Simulation summary

Crystal & Space group & Theory & Average DOS within approximately ±0.2 eV of the Fermi level [states/eV per atom] & Average band velocity magnitude at E$_F$ [10⁵ m/s] \\
\hline
La$_2$AlSi & Amm2 & DFT-LDA & 0.951 & 2.575 \\